DFT (PBEsol) gives the (0001) surface of Au3Cu (P63/mmc) (11.7 Å film) (remark: doubtful) an electronic density of states near the Fermi level (within about 0.2 eV) of 0.321 states/eV per atom.
DFT (PBEsol) gives the (100) surface plane of orthorhombic Cu<sub>2</sub>NiO<sub>3</sub> (Pmmn, #59) (5.9 Å thick) (remark: not the ground state) an electronic density of states near the Fermi level (within about 0.2 eV) of 0.610 states/eV per atom, a spin polarization around the Fermi energy of -9.33 % and a largest local spin magnetic moment μ<sub>spin</sub> of 1.055 μ_B.
r2SCAN meta-GGA predicts that the (010) surface of TiAl5 (C2/m) (17.1 Å film) has an electronic density of states near the Fermi level (within about 0.2 eV) of 0.527 states/eV per atom.
HSE06 hybrid DFT gives a (100)-cut slab of CaZn<sub>2</sub>GaAl (thickness ≈ 10 Å, indexed as {100} in the underlying tetragonal cell, In substituted for the outermost Al) (remark: doubtful) an electronic density of states near the Fermi level (within about 0.2 eV) of 0.318 states/eV per atom.
optB88-vdW predicts that the (10-10) surface plane of trigonal LiYCu<sub>2</sub>P<sub>2</sub> (P-3m1, #164) (6.8 Å thick) has an electronic density of states near the Fermi level (within about 0.2 eV) of 0.176 states/eV per atom.
DFT (PBEsol) gives hexagonal Au<sub>5</sub>Cu (P-62m, #189) an electronic density of states near the Fermi level (within about 0.2 eV) of 0.306 states/eV per atom.
r2SCAN meta-GGA predicts that MnCo5 (P4/mmm) has an electronic density of states near the Fermi level (within about 0.2 eV) of 0.748 states/eV per atom, a spin polarization around the Fermi energy of -54.02 % and a largest local spin magnetic moment μ<sub>spin</sub> of 3.100 μ_B.
r2SCAN+SOC predicts that the (100) surface of HfTaAu (P4/nmm) (6.9 Å film) has an electronic density of states near the Fermi level (within about 0.2 eV) of 0.991 states/eV per atom.
r2SCAN meta-GGA gives the (311) surface of L12 Pt3In (Pm-3m) (7.2 Å film) an electronic density of states near the Fermi level (within about 0.2 eV) of 0.760 states/eV per atom.
r2SCAN meta-GGA predicts that the (110) surface plane of orthorhombic PdZn<sub>5</sub> (Amm2, #38) (7.0 Å thick) has an electronic density of states near the Fermi level (within about 0.2 eV) of 0.337 states/eV per atom.
DFT (PBEsol) gives the (11-20) surface plane of trigonal CoNi<sub>4</sub>Cu<sub>3</sub> (P3m1, #156) (3.7 Å thick) an electronic density of states near the Fermi level (within about 0.2 eV) of 1.225 states/eV per atom, a spin polarization around the Fermi energy of -67.78 % and a largest local spin magnetic moment μ<sub>spin</sub> of 1.956 μ_B.
r2SCAN meta-GGA gives the (10-10) surface plane of hexagonal Ni<sub>5</sub>Al (P-62m, #189) (11.2 Å thick) an electronic density of states near the Fermi level (within about 0.2 eV) of 0.970 states/eV per atom, a spin polarization around the Fermi energy of -58.02 % and a largest local spin magnetic moment μ<sub>spin</sub> of 0.720 μ_B.
DFT (PBEsol) gives the (010) surface plane of double perovskite MgLa<sub>2</sub>RhO<sub>6</sub> (8.4 Å thick) an electronic density of states near the Fermi level (within about 0.2 eV) of 0.447 states/eV per atom, a spin polarization around the Fermi energy of -68.87 % and a largest local spin magnetic moment μ<sub>spin</sub> of 0.502 μ_B.
TM predicts that tetragonal CoGa<sub>2</sub> (I4/mmm, #139) has an electronic density of states near the Fermi level (within about 0.2 eV) of 0.566 states/eV per atom.
r2SCAN meta-GGA gives the (111) surface plane of cubic triplatinum tetroxide (Pm-3n, #223) (6.4 Å thick) an electronic density of states near the Fermi level (within about 0.2 eV) of 0.786 states/eV per atom.
HSE06 hybrid DFT predicts that orthorhombic Ag<sub>9</sub>Cu (Pmmm, #47) has an electronic density of states near the Fermi level (within about 0.2 eV) of 0.230 states/eV per atom.